Computed values

According to r²SCAN, Sr3Ti2RuO9 [P4/mmm] has a density of states within about 0.4 eV of the Fermi level of 0.104 states/eV per atom, a spin polarisation near the Fermi level of -53.35 % and a largest spin moment on one atom of 1.106 μB.